{"compound": "gas-phase reaction [Ga(OiPr)]2 → 2 Ga(OiPr)", "method": "CCSD(T)//PBE0-D3(BJ)", "remark": "not checked against measurements", "ΔH_diss(298 K) [kJ mol⁻¹]": 126.8}
{"compound": "the gas-phase reaction [GaEt]2 → 2 GaEt", "method": "CCSD(T)//PBE0-D3(BJ)", "ΔH_diss(298 K) [kJ mol⁻¹]": 44.4}
{"compound": "gas-phase reaction [GaMe2I]2 → 2 GaMe2I", "method": "ωB97M(2)//PBE0-D3(BJ)", "ΔH_diss(298 K) [kJ mol⁻¹]": 93.1}
{"compound": "the gas-phase reaction [BMe2(NH2)]2 → 2 BMe2(NH2)", "method": "ωB97M-V//PBE0-D3(BJ)", "remark": "not checked against measurements", "ΔH_diss(298 K) [kJ mol⁻¹]": 43.6, "Gibbs energy change on reaction at 298 K and 1 bar [kJ mol⁻¹]": -21, "Gibbs energy change on reaction at 500 K and 1 bar [kJ mol⁻¹]": -64, "Gibbs energy change on reaction at 700 K and 1 bar [kJ mol⁻¹]": -106}
{"compound": "gas-phase reaction [AlEtCl2]2 → 2 AlEtCl2", "method": "ωB97M-V//PBE0-D3(BJ)", "ΔH_diss(298 K) [kJ mol⁻¹]": 133.4, "Gibbs energy change on reaction at 298 K and 1 bar [kJ mol⁻¹]": 73, "Gibbs energy change on reaction at 500 K and 1 bar [kJ mol⁻¹]": 31, "Gibbs energy change on reaction at 700 K and 1 bar [kJ mol⁻¹]": -11}
{"compound": "gas-phase reaction [AlCl2(NMe2)]2 → 2 AlCl2(NMe2)", "method": "r2SCAN-D4//PBE0-D3(BJ)", "remark": "not checked against measurements", "ΔH_diss(298 K) [kJ mol⁻¹]": 270.3}
{"compound": "gas-phase reaction [FeCl2]2 → 2 FeCl2", "method": "r2SCAN-D4//PBE0-D3(BJ)", "remark": "a ground state's spin is unsure", "ΔH_diss(298 K) [kJ mol⁻¹]": 155.0}
{"compound": "gas-phase reaction [SrF2]2 → 2 SrF2", "method": "CCSD(T)//PBE0-D3(BJ)", "remark": "not checked against measurements", "ΔH_diss(298 K) [kJ mol⁻¹]": 293.1}
{"compound": "gas-phase reaction [Ge(NEt2)2]2 → 2 Ge(NEt2)2", "method": "PBE0-D3(BJ)", "remark": "not checked against measurements", "ΔH_diss(298 K) [kJ mol⁻¹]": 68.4, "molar reaction entropy Δ_rS_m at 298 K and 1 bar [J/(mol K)]": 231}
{"compound": "the gas-phase reaction [Ti(OH)4]2 → 2 Ti(OH)4", "method": "ωB97M-V//PBE0-D3(BJ)", "remark": "not checked against measurements", "ΔH_diss(298 K) [kJ mol⁻¹]": 82.6, "Gibbs energy change on reaction at 298 K and 1 bar [kJ mol⁻¹]": 27, "Gibbs energy change on reaction at 500 K and 1 bar [kJ mol⁻¹]": -14, "Gibbs energy change on reaction at 700 K and 1 bar [kJ mol⁻¹]": -54}
{"compound": "gas-phase reaction Mo2O2Cl8 → 2 MoOCl4", "method": "PBE0-D3(BJ)", "remark": "not checked against measurements", "dissociation enthalpy ΔH_diss at 298 K [kJ mol⁻¹]": 37.3, "ΔrS at 298 K, 1 bar [J/(mol K)]": 175}
{"compound": "gas-phase reaction [Mg(NH2)2]2 → 2 Mg(NH2)2", "method": "ωB97M-V//PBE0-D3(BJ)", "remark": "not checked against measurements", "ΔH_diss(298 K) [kJ mol⁻¹]": 252.1, "Gibbs energy change on reaction at 298 K and 1 bar [kJ mol⁻¹]": 198, "Gibbs energy change on reaction at 500 K and 1 bar [kJ mol⁻¹]": 161, "Gibbs energy change on reaction at 700 K and 1 bar [kJ mol⁻¹]": 124}
{"compound": "gas-phase reaction [Mo(NMe2)5]2 → 2 Mo(NMe2)5", "method": "ωB97M(2)//PBE0-D3(BJ)", "remark": "not checked against measurements; a ground state's spin is unsure; the dimer is a loose pair", "ΔH_diss(298 K) [kJ mol⁻¹]": 26.3}
{"compound": "the gas-phase reaction Nb3F15 → 3 NbF5", "method": "rev-vdW-DF2//PBE0-D3(BJ)", "remark": "not checked against measurements", "dissociation enthalpy ΔH_diss at 298 K [kJ mol⁻¹]": 142.6}
{"compound": "gas-phase reaction Ti2F8 → 2 TiF4", "method": "r2SCAN+rVV10//PBE0-D3(BJ)", "remark": "not checked against measurements", "dissociation enthalpy ΔH_diss at 298 K [kJ mol⁻¹]": 41.6}
{"compound": "the gas-phase reaction Nb2I10 → 2 NbI5", "method": "r2SCAN-D4//PBE0-D3(BJ)", "remark": "not checked against measurements", "dissociation enthalpy ΔH_diss at 298 K [kJ mol⁻¹]": 39.5}
{"compound": "gas-phase reaction Sc2Cp4Cl2 → 2 ScCp2Cl", "method": "rev-vdW-DF2//PBE0-D3(BJ)", "remark": "not checked against measurements", "dissociation enthalpy ΔH_diss at 298 K [kJ mol⁻¹]": 146.7}
{"compound": "gas-phase reaction [LuBr3]2 → 2 LuBr3", "method": "CCSD(T)//PBE0-D3(BJ)", "remark": "not checked against measurements", "ΔH_diss(298 K) [kJ mol⁻¹]": 219.1}
{"compound": "gas-phase reaction [BiBr3]2 → 2 BiBr3", "method": "CCSD(T)//PBE0-D3(BJ)", "remark": "not checked against measurements", "ΔH_diss(298 K) [kJ mol⁻¹]": 47.1}
{"compound": "gas-phase reaction [AlH2(SMe)]2 → 2 AlH2(SMe)", "method": "PBE0-D3(BJ)", "remark": "not checked against measurements", "ΔH_diss(298 K) [kJ mol⁻¹]": 193.9, "molar reaction entropy Δ_rS_m at 298 K and 1 bar [J/(mol K)]": 187}
{"compound": "the gas-phase reaction [InH2(SH)]2 → 2 InH2(SH)", "method": "PBE0-D3(BJ)", "remark": "not checked against measurements", "ΔH_diss(298 K) [kJ mol⁻¹]": 140.9, "molar reaction entropy Δ_rS_m at 298 K and 1 bar [J/(mol K)]": 180}
{"compound": "gas-phase reaction [InH2(SMe)]2 → 2 InH2(SMe)", "method": "ωB97M-V//PBE0-D3(BJ)", "remark": "not checked against measurements", "ΔH_diss(298 K) [kJ mol⁻¹]": 159.3, "Gibbs energy change on reaction at 298 K and 1 bar [kJ mol⁻¹]": 102, "Gibbs energy change on reaction at 500 K and 1 bar [kJ mol⁻¹]": 63, "Gibbs energy change on reaction at 700 K and 1 bar [kJ mol⁻¹]": 25}
{"compound": "gas-phase reaction W2O2F8 → 2 WOF4", "method": "rev-vdW-DF2//PBE0-D3(BJ)", "remark": "not checked against measurements", "dissociation enthalpy ΔH_diss at 298 K [kJ mol⁻¹]": 39.9}
{"compound": "the gas-phase reaction Sc2Br6 → 2 ScBr3", "method": "RPBE//PBE0-D3(BJ)", "remark": "not checked against measurements", "dissociation enthalpy ΔH_diss at 298 K [kJ mol⁻¹]": 136.6}